Calculated properties

## 4H-SiC (space group #186), hydrogen–gallium defect pair (H_i–Ga_Si), 4H polytype, charge -1, spin 1/2, on the quasi-cubic site of Si, about Cs symmetry, nucleus: Si with 4 C at 1.87 to 1.91 Å and 1 H at 1.95 Å, 1.95 Å from the atom with the most spin, mean of 2 alike
PBEsol on HSE06 geometries results
remark: this charge is never the stable one; the isotropic part lacks core polarization
isotropic HFCC of ²⁹Si: -36.6 MHz
anisotropic part b of the silicon-29 hyperfine interaction (where A∥ = a + 2b): -0.28 MHz

## Si, cobalt interstitial, charge 0, spin 1/2, about D3d symmetry, nucleus: Si with 1 Co at 2.33 Å and 4 Si at 2.33 to 2.43 Å, 2.33 Å from the atom with the most spin, mean of 6 alike
r2SCAN on HSE06 geometries results
remark: not HSE06's ground state; the isotropic part lacks core polarization
isotropic HFCC of ²⁹Si: 11.3 MHz
anisotropic part b of the silicon-29 hyperfine interaction (where A∥ = a + 2b): -0.54 MHz